DFT results

We ran r2SCAN on r2SCAN+rVV10 geometries on 2H-MoSe2 (P63/mmc) with Ta on 12.5% of the Mo sites (2.0×10²¹ cm⁻³) (bulk layered crystal, periodic array of neutral dopants, at the undoped r2SCAN+rVV10 lattice, no spin-orbit coupling) (remark: the same calculation in HSE06 missed its lab check) and found that its calculated E_g(charged) − E_g(neutral) for the undoped host with as many holes in jellium is 0.016 eV.
We ran scalar-relativistic r2SCAN on an isolated pair of neutral S and Zr atoms (lowest electronic state found, the interaction energy over the bare nuclei's repulsion) (remark: not checked against measurements; r2SCAN's free Zr atom has a configuration that isn't the lowest in CCSD(T)) and found that its screening function at an interatomic distance of 1.5 Å is 0.00158, its screening function at an interatomic distance of 1.6 Å is 0.000673, its screening function at an interatomic distance of 1.8 Å is -0.000524 and its screening function at an interatomic distance of 2 Å is -0.00115.